With r2SCAN+D3(BJ), we obtain for NaAlSi(100) [No. 129] (8.2 Å film) an electron affinity of 3.19 eV.
Calculations on BaAgVTe3(010) [No. 11] (8.5 Å film) with PBEsol yield an electron affinity of 3.80 eV.